Simulation summary

DD-RSH-CAM gives the Pd$_{\mathrm{i}}$ defect in gallium aluminum phosphide Ga$_{3}$AlP$_{4}$ in P$\bar{4}$3m (an ordered alloy) (remark: a lower state may be missing; a further charge may be stable; this method missed its lab check) a stable dopant charge state q (the only one) of 0.00 e. r2SCAN+rVV10 with HSE06 band edges predicts that the La$_{\mathrm{Bi}}$ defect in rhombohedral Bi$_{2}$Te$_{3}$ in R$\bar{3}$m (remark: this method missed its lab check) has a stable dopant charge state q (the only one) of 0.00 e. HSE06 gives the Bi$_{\mathrm{Sb}}$ defect in zinc blende GaSb a stable dopant charge state q (the only one) of 0.00 e. DD-RSH-CAM predicts that the Pb$_{\mathrm{Ge}}$ defect in alpha-GeSe has a stable dopant charge state q (the only one) of 0.00 e.